Computed values

WTaSe4 (P-6m2, no. 187), neutral tantalum vacancy, 24-atom supercell by PBE → electronic density of states near the Fermi level (within about 0.4 eV) 0.278 states/eV per atom
WC-type niobium(III) nitride (P-6m2, no. 187), substitutional bismuth on the niobium site, substituted fraction x = 1/18 by PBE (remark: doubtful: the average over energy may be far from the value at the Fermi level itself, and can even change the other way) → electronic density of states near the Fermi level (within about 0.4 eV) 0.141 states/eV per atom
ordered TaSi0.5Ge0.5 (Imm2, no. 44) by r2SCAN → electronic density of states near the Fermi level (within about 0.4 eV) 0.386 states/eV per atom
ordered Mo0.5W0.5N (P-6m2, no. 187) by r2SCAN → electronic density of states near the Fermi level (within about 0.4 eV) 0.509 states/eV per atom
NbWGeSi3 (Pm, no. 6) by r2SCAN+rVV10 → electronic density of states near the Fermi level (within about 0.4 eV) 0.237 states/eV per atom
rhombohedral elemental antimony (R-3m, no. 166), neutral monovacancy, 32-atom supercell by r2SCAN → electronic density of states near the Fermi level (within about 0.4 eV) 0.294 states/eV per atom
ordered Sn0.5Ge0.5 (P63mc, no. 186), substitutional arsenic on the germanium site, substituted fraction x = 1/18 by r2SCAN (remark: doubtful) → electronic density of states near the Fermi level (within about 0.4 eV) 0.126 states/eV per atom
Ti2W3CN4 (P3m1), neutral Ti vacancy (site 1 of 2), 40-atom cell by PBEsol → electronic density of states near the Fermi level (within about 0.4 eV) 0.300 states/eV per atom
NbSSe, sheet by GFN1-xTB (tight binding) → electronic density of states near the Fermi level (within about 0.4 eV) 0.975 states/eV per atom
Fe3Mn3Si2 (R3m, no. 160), substitutional antimony on the silicon site (next to 6 Fe and 2 Mn), substituted fraction x = 1/8 by r2SCAN → electronic density of states near the Fermi level (within about 0.4 eV) 0.862 states/eV per atom, spin polarization ratio near the Fermi energy -16.03 %, total spin moment m_s of the cell 54.4 μB, largest local magnetic moment (spin contribution) 2.733 μB
ordered W0.25Mo0.75N (P-3m1, no. 164), substitutional bismuth on the molybdenum site (site 1 of 2), x_Bi = 16.7% by PBE → electronic density of states near the Fermi level (within about 0.4 eV) 0.398 states/eV per atom
fcc palladium, gold on a lattice site, substituted fraction x = 1/27 by revPBE (remark: doubtful) → electronic density of states near the Fermi level (within about 0.4 eV) 1.516 states/eV per atom
NiCoPd (P3m1, no. 156) by LAK → electronic density of states near the Fermi level (within about 0.4 eV) 0.923 states/eV per atom, spin polarization ratio near the Fermi energy -71.38 %, largest local magnetic moment (spin contribution) 2.090 μB
Au2AgSn (P-6m2), Pb substituting for Sn, 1 in 8 by LDA → electronic density of states near the Fermi level (within about 0.4 eV) 0.456 states/eV per atom
ZnCrMg6O8 (P4/mmm, no. 123) by PBEsol → electronic density of states near the Fermi level (within about 0.4 eV) 0.074 states/eV per atom, spin polarization ratio near the Fermi energy 66.26 %, largest local magnetic moment (spin contribution) 2.992 μB
Ti2ZrHfN4 (Pmmm, no. 47), substitutional tungsten on the zirconium site, substituted fraction x = 1/4 by PBEsol → electronic density of states near the Fermi level (within about 0.4 eV) 0.388 states/eV per atom
Pb3La5 (P63/mcm, no. 193), substitutional potassium on the lanthanum site (8-fold site), substituted fraction x = 1/20 by r2SCAN → electronic density of states near the Fermi level (within about 0.4 eV) 0.787 states/eV per atom
Mg6O4SeS (P-3m1, no. 164), substitutional phosphorus on the sulfur site, substituted fraction x = 1/4 by PBEsol → electronic density of states near the Fermi level (within about 0.4 eV) 0.083 states/eV per atom
MoHfCN (P3m1, no. 156) by PBE → electronic density of states near the Fermi level (within about 0.4 eV) 0.367 states/eV per atom
InMn2AlGe2 (P4mm), Si substituting for Ge (next to 1 Al, 4 In and 4 Mn), 12.5% Si by PBE → electronic density of states near the Fermi level (within about 0.4 eV) 0.524 states/eV per atom, spin polarization ratio near the Fermi energy -2.64 %, total spin moment m_s of the cell 16.82 μB, largest local magnetic moment (spin contribution) 2.223 μB
ordered Hf0.5Ti0.5C (Pmmn, no. 59), substitutional molybdenum on the titanium site, substituted fraction x = 1/8 by PBEsol → electronic density of states near the Fermi level (within about 0.4 eV) 0.222 states/eV per atom
CSi2 (C2/m), As substituting for Si (next to 1 C), 12.5% As by GFN1-xTB (tight binding) (remark: doubtful: this method may have relaxed the cell to another structure than the given one) → electronic density of states near the Fermi level (within about 0.4 eV) 0.212 states/eV per atom
cupric telluride (CuTe), substitutional arsenic on the tellurium site in a sheet, substituted fraction x = 1/16 by PBEsol → electronic density of states near the Fermi level (within about 0.4 eV) 0.331 states/eV per atom
GeSi3C3Sn (P3m1, no. 156) by PBE → electronic density of states near the Fermi level (within about 0.4 eV) 0.151 states/eV per atom